Simulation summary

Li4K2AsP in Pmm2
functional: DFT (r2SCAN)
hole mass along the a-axis: 0.26 mₑ
b-axis hole mass m_h,b: 1.0 mₑ
m_h* (∥ c): 24 mₑ

AlCuAg2F6 in C2/m
functional: DFT (r2SCAN)
hole mass along an axis tilted 12° from [10−1]: 4.1 mₑ
hole mass along an axis tilted 6° from [101]: 9.7 mₑ
b-axis hole mass m_h,b: 12 mₑ

PaMgSbO6 in P-31c
functional: DFT (r2SCAN)
effective hole mass parallel to the ab plane: 2.4 mₑ
m_h* (∥ c): 1.6 mₑ

C15H15N3O2S in P-1
functional: r²SCAN+rVV10
hole mass along an axis tilted 30° from [1−10]: 1.3 mₑ
hole mass along an axis tilted 13° from [110]: 7.0 mₑ

CaAg2SiS4 in I222
functional: DFT (r2SCAN)
m_h* (∥ c): 0.32 mₑ
hole mass along the a-axis: 0.32 mₑ
b-axis hole mass m_h,b: 1.1 mₑ

VLi4O4F in Cc
functional: DFT (r2SCAN)
m_h* (∥ c): 6.3 mₑ
b-axis hole mass m_h,b: 11 mₑ
hole mass along the a-axis: 17 mₑ

Nb3O5 in Cc
functional: DFT (r2SCAN)
hole effective mass at 2° from the c axis: 3.2 mₑ
b-axis hole mass m_h,b: 3.6 mₑ
hole effective mass at 2° from the a* axis: 6.5 mₑ

bismuth nickel manganese oxide (Bi2NiMnO6) in R3
functional: r²SCAN+U
effective hole mass parallel to the ab plane: 3.4 mₑ
m_h* (∥ c): 2.3 mₑ

CrMgF6 in P312
functional: r²SCAN+U
effective hole mass parallel to the ab plane: 7.6 mₑ

glaucochroite (MnCaSiO4)
functional: r²SCAN+U
b-axis hole mass m_h,b: 12 mₑ
m_h* (∥ c): 15 mₑ
hole mass along the a-axis: 24 mₑ

chalcopyrite GaAlAs2 in I-42d
functional: DFT (r2SCAN)
effective hole mass parallel to the ab plane: 0.45 mₑ
m_h* (∥ c): 0.45 mₑ

La3AsO3 in R-3
functional: DFT (r2SCAN)
effective hole mass parallel to the ab plane: 1.8 mₑ
m_h* (∥ c): 34 mₑ

C5H12O4 in I-4
functional: r²SCAN+rVV10
effective hole mass parallel to the ab plane: 8.2 mₑ
m_h* (∥ c): 2.2 mₑ

ytterbium(III) bromide (YbBr3) in R-3
functional: r²SCAN+rVV10
effective hole mass parallel to the ab plane: 2.1 mₑ
m_h* (∥ c): 4.1 mₑ

Y6CrGe2S14 in P1
functional: DFT (r2SCAN)
hole mass along an axis tilted 20° from [1−11]: 10 mₑ
m_h* (15° from b): 25 mₑ

AgHI in C2/m
functional: r²SCAN+rVV10
b-axis hole mass m_h,b: 1.6 mₑ
hole mass along the a-axis: 1.6 mₑ

α-tin(II) pyrophosphate
functional: DFT (r2SCAN)
hole mass along an axis tilted 18° from [10−1]: 1.2 mₑ
b-axis hole mass m_h,b: 1.5 mₑ
hole mass along an axis tilted 3° from [101]: 3.0 mₑ

Sc2K2P2O in I4/mmm
functional: DFT (r2SCAN)
effective hole mass parallel to the ab plane: 1.4 mₑ
m_h* (∥ c): 0.66 mₑ

C15H15IN2O4 in Cc
functional: r²SCAN+rVV10
hole mass along the a-axis: 5.8 mₑ
b-axis hole mass m_h,b: 10 mₑ

CsSmCdTe3 in Cmcm
functional: r²SCAN+rVV10
hole mass along the a-axis: 0.21 mₑ
m_h* (∥ c): 1.3 mₑ
b-axis hole mass m_h,b: 2.0 mₑ

CaGe5Br12 in C2/m
functional: r²SCAN+rVV10
hole effective mass m_h* at 13° from [100]: 1.8 mₑ
b-axis hole mass m_h,b: 2.2 mₑ
valence-band hole effective mass at an angle of 13° to the reciprocal axis c*: 2.9 mₑ

VZnNaO4 in I-4
functional: DFT (r2SCAN)
effective hole mass parallel to the ab plane: 3.2 mₑ
m_h* (∥ c): 24 mₑ

RbAgScCl6 in C2
functional: r²SCAN+rVV10
b-axis hole mass m_h,b: 2.4 mₑ
hole mass along the a-axis: 15 mₑ

Ba2AtBrF2 in P4mm
functional: r²SCAN+rVV10
effective hole mass parallel to the ab plane: 1.1 mₑ